{"formula": "aqueous HF/acetic acid etch step that breaks the Si-O bond of the SiO2 model cluster Si(OSiH3)2(OH)-OSiH3", "case": "3 extra explicit H2O, [preassociated etchant] = 1 M, associative mechanism", "xc": "B3LYP-D4/C-PCM", "remark": "this method missed its lab check", "Gibbs energy rise at 25 °C (between the two points that set ωB97M-V's barrier) [kJ/mol]": 55.6}
{"formula": "the aqueous cleavage of the Ge-O bond of Ge(OH)3-OSiH3 (a cluster model of SiGe's oxide) by HF2⁻", "case": "3 further explicit waters, etchant at 1 mol/L, associative path", "xc": "ωB97M-V/SMD//B3LYP-D4", "remark": "this method missed its lab check", "Gibbs energy barrier at 25 °C (largest rise from the reactants or any minimum reached first) [kJ/mol]": 33.1, "log10 of the Eyring rate per bond in s⁻¹ (25 °C, 1 mol/L of etchant)": 7.0, "log10 of the second-order Eyring rate constant per bond in L mol⁻¹ s⁻¹ (25 °C, dilute limit)": 7.0}
{"formula": "the reaction CH2C(O)CHC(CH2)O* → CH2C(O)CHC(CH)O* + H* on Ru(0001) precovered with 3.9 O per nm²", "case": "1.02 nm² cell", "xc": "RPBE//rev-vdW-DF2", "remark": "the layer rearranges into a higher form than its reference, and a lower one may exist", "activation barrier from the adsorbed reactant [eV]": 1.42, "reverse activation barrier from the separately adsorbed products [eV]": 0.27, "energy of the transition state less that on the clean surface, both relative to the gas [eV]": 0.87}
{"formula": "P42/nmc tetragonal ZrO2 containing 6.25% germanium on the metal sites", "case": "Zr30Ge2O64 SQS supercell, one configuration, matched to the polar phase's (111) plane at -3% biaxial strain, own lowest-energy orientation", "xc": "DFT-LDA", "remark": "the same calculation in r2SCAN+rVV10 missed its lab check", "mean static permittivity (at fixed strain)": 30.2, "static permittivity normal to the film (at fixed strain, with its fourfold axis at about 55° to the film's normal)": 35.1, "lowest principal static permittivity (at fixed strain)": 19.6, "middle principal static permittivity (at fixed strain)": 30.6, "highest principal static permittivity (at fixed strain)": 40.5}
{"formula": "reaction Me-amd* + HI* → HMe-amd* + I* on Cu(111)", "case": "HMe-amd: N,N'-dimethylacetamidine, Me-amd: N,N'-dimethylacetamidinate", "xc": "RPBE//rev-vdW-DF2", "remark": "probably too high; no saddle, as the path falls straight to the products", "energy of the proposed path's top above the separately adsorbed reactants [eV]": 0.00}
{"formula": "amorphous In-Ga-Zn oxide (In:Ga:Zn = 5:1:3)", "case": "O atom (bonded to 3 In and 1 Ga; to 2 In, 1 Ga and 1 Zn without the defect; 2.91 Å from the defect) at interstitial H (charge -1; as a hydroxyl; nearest metals Zn at 2.4 Å, In at 2.6 Å, Zn at 2.6 Å, In at 2.7 Å and Zn at 2.9 Å)", "xc": "HSE06 on r2SCAN geometries", "remark": "such values missed their lab check; a learned potential made the glass; it may ionize in a larger cell; metals trap two of the electrons, and in HSE06 such forms are almost never as stable as charge +1; includes a lasting rearrangement of the glass", "quadrupole coupling C_Q of ¹⁷O [MHz]": 3.40}
{"formula": "(101)-oriented SiO2 in the alpha-cristobalite phase with 4.9 surface F atoms per nm²", "case": "etch step (*O)2SiF2 + ClF3(g) → (*O)SiF3 + *OClF2 (ClF3 breaking the Si-O back bond; once the site has reacted with 1 HF), cell area 1.63 nm²", "xc": "rev-vdW-DF2//r2SCAN+rVV10", "remark": "r2SCAN+rVV10 missed its lab check on barriers; a lower path may exist; other bonds change too", "reverse barrier [eV]": 0.77}
{"formula": "H2O(a) → OH(a) + H(a) step on the C49-TiSi2(021) slab terminated by Si (bulk cell with a < c < b)", "xc": "optB88-vdW//rev-vdW-DF2", "remark": "not checked against measurements", "reaction energy (each species adsorbed separately) [eV]": -1.37}